MACE-MPA-0 (machine-learned potential) gives HfVO4 (I-4m2) (Imm2 before geometry optimization) an energy per atom referenced to the I-4m2 structure of 0.00 meV per atom.
DFT-LDA predicts that GeSSe (P1) has an electron effective mass of 0.44 mₑ.
GGA-PBEsol gives Na3AlP2 (C2/c) (remark: doubtful: it relaxed to a cell whose proportions differ from the given one's by over 8%) a hole conductivity effective mass (directional harmonic mean) of 1.530 mₑ.
optB88-vdW gives Li5NCl2 (R-3m) (uniaxial ε_[1-100] = +1.5%, ε_⊥ = 0) an E_strained − E_unstrained of 0.795 meV per atom and an axial stress under uniaxial loading (tensile positive) of 1.192 GPa.
GGA-PBEsol gives Tl2SnSe3 (P-1) an electron effective mass of 0.26 mₑ.
PBE+D3(BJ) predicts that AgGaCl4 (C2/m) has a mean bond length between the Ag site and its 6 nearest neighbours of 2.740 Å.
rVV10 predicts that WNbS2Te2 (P3m1) has a calculated density of 7.085 g/cm^3, an average nearest-neighbor distance of 2.587 Å, an a-axis lattice constant of 3.479 Å, a c-axis lattice parameter of 13.33 Å and a mean bond length between the Nb site and its 6 nearest neighbours of 2.657 Å.
GGA-PBEsol gives IrNiCuAl3 (Cmcm) an atomic volume of 13.0 Å^3/atom.